triclinic NbTa5As2P4 [P1] by PBEsol+DMFT -> maximum PM-phase persistent d-shell moment 0.015 μB, maximum equal-time d-shell moment 1.717 μB, m*/m_band 1.016